Computed values

Q: What does optB88-vdW give for tetragonal ordered Sn<sub>0.25</sub>Si<sub>0.75</sub> (#115)?
A: The theoretical ε(lowest unoccupied) − ε(highest occupied) is 0.097 eV.

Q: What does r²SCAN give for Sn<sub>In</sub> (4-fold site) in tetragonal indium(II) telluride (#140) (1 of 16 replaced)?
A: The theoretical ε(lowest unoccupied) − ε(highest occupied) is 0.000 eV.

Task: estimate the HISS+SOC result for neutral S<sub>Ge</sub> (6-fold site) in monoclinic Ge<sub>2</sub>Sb<sub>4</sub>STe<sub>7</sub> (#8) (42-atom simulation cell).
Answer: theoretical ε(lowest unoccupied) − ε(highest occupied) 0.115 eV

Task: estimate the r2SCAN+rVV10 result for Rh<sub>Cu</sub> in 3R delafossite CuYO<sub>2</sub> (1 of 7 replaced).
Answer: theoretical ε(lowest unoccupied) − ε(highest occupied) 0.853 eV

Q: What does MS-B86bl give for Pb substituting for Ge in Cu2CdGeSe2Te2 (C2) (1 in 4)?
A: The theoretical ε(lowest unoccupied) − ε(highest occupied) is 0.000 eV.

Q: What does GGA-PBEsol give for Sr3ScCrO6 (R-3c) (remark: not the ground state)?
A: The theoretical ε(lowest unoccupied) − ε(highest occupied) is 1.126 eV.

Task: estimate the HSE result for a neutral Ga vacancy (site 2 of 4) in In2Ga4P5Sb (Cm) (36-atom cell).
Answer: theoretical ε(lowest unoccupied) − ε(highest occupied) 0.000 eV

Q: What does r2SCAN+rVV10 give for neutral V<sub>Ti</sub> in orthorhombic calcium lead titanium oxide CaPbTi<sub>2</sub>O<sub>6</sub> (#38) (30-atom simulation cell)?
A: The theoretical ε(lowest unoccupied) − ε(highest occupied) is 0.786 eV.

Task: estimate the EV93 result for Mg<sub>Na</sub> in monoclinic intermetallic NaLi<sub>2</sub>LaBi<sub>2</sub> (#12) (1 of 4 replaced).
Answer: theoretical ε(lowest unoccupied) − ε(highest occupied) 0.000 eV

Task: estimate the HSE result for neutral Hg<sub>i</sub> in monoclinic HgAg<sub>2</sub>Br<sub>2</sub>I<sub>2</sub> (#3) (28-atom simulation cell).
Answer: theoretical ε(lowest unoccupied) − ε(highest occupied) 1.736 eV

Task: estimate the SCAN+rVV10 result for neutral Ti<sub>Nb</sub> in tetragonal strontium titanium niobium oxide SrTi<sub>2</sub>Nb<sub>2</sub>O<sub>6</sub> (#123) (44-atom simulation cell).
Answer: theoretical ε(lowest unoccupied) − ε(highest occupied) 0.000 eV

Task: estimate the GGA-PBEsol result for Ti<sub>Bi</sub> in hexagonal Bi<sub>2</sub>Si<sub>3</sub>O<sub>9</sub> (#176) (1 of 4 replaced).
Answer: theoretical ε(lowest unoccupied) − ε(highest occupied) 0.481 eV

Task: estimate the DD-r2SCANH+SOC result for Pb<sub>Se</sub> (site 2 of 2) in orthorhombic selenious anhydride (#26) (6.25% Pb doping).
Answer: theoretical ε(lowest unoccupied) − ε(highest occupied) 2.815 eV

Task: estimate the GGA-PBEsol result for Al<sub>Ag</sub> in rhombohedral AISe (#166) (1 of 7 replaced).
Answer: theoretical ε(lowest unoccupied) − ε(highest occupied) 0.000 eV

Q: What does HSE give for As substituting for Sn in Ca4ZnSn2 (R-3m) (1 in 8) (remark: doubtful: the moment doesn't fit the electron count, so bands are partly filled on this k-mesh)?
A: The theoretical ε(lowest unoccupied) − ε(highest occupied) is 0.000 eV, the M<sub>tot</sub> per cell is 1.173 μ_B and the highest spin moment of any atom is 0.017 μ_B.

Q: What does HSE give for Sc12TiCu13O26 (R-3)?
A: The theoretical ε(lowest unoccupied) − ε(highest occupied) is 2.329 eV and the highest spin moment of any atom is 0.775 μ_B.